1. Sc6Zr3SO2 (C2/m): optB88-vdW near-Fermi-level density of states (DOS, window half-width ≈ 0.4 eV) 0.982 states/eV per atom
2. MoGa<sub>2</sub> (P6<sub>2</sub>22, no. 180), biaxial ε<sub>∥</sub> = +0.75%, (0001) plane: DFT-PBEsol near-Fermi-level density of states (DOS, window half-width ≈ 0.4 eV) 0.449 states/eV per atom, strain energy 1.896 meV/atom, average in-plane stress (tensile positive) 2.392 GPa